Simulation summary

When Sn3PbSe2S2 (P4/mmm) is calculated with PET-OMat-S (machine-learned potential), the bulk modulus is 48 GPa.
When Bi2Sb2Se3Te2S (Pm) is calculated with PET-MAD-S 1.6+D3(BJ) (machine-learned potential), the bulk modulus is 35 GPa.
We ran SevenNet-l3i5 (machine-learned potential) on ordered Mg0.5Zn0.5O (R3m) and found that its bulk modulus is 122 GPa.
When Tl3Al3P3Sb2As (P31m) is calculated with PET-OMat-S+D3(BJ) (machine-learned potential), the bulk modulus is 54 GPa.